Simulation summary

With DFT (PBE), we obtain for the (0001) surface plane of Mg$_{3}$Au [P6$_{3}$/mmc] (17.0 Å film) (remark: doubtful: it includes the strain energy of another functional's geometry) a surface energy per unit area of 0.87 J/m2.
With r2SCAN meta-GGA, we obtain for the (001) surface plane of AgAl$_{5}$ [P2/m] (6.9 Å film) a surface energy per unit area of 0.89 J/m2.
With vdW-DF-cx, we obtain for the (010) surface plane of ordered Ge$_{0.5}$Si$_{0.5}$O$_{2}$ [Cmmm] (12.4 Å film) a surface energy per unit area of 1.41 J/m2.
With DFT (PBEsol), we obtain for the (11-20) surface of In4GaAs4Sb [R3m] (4.3 Å film) a surface energy per unit area of 0.45 J/m2.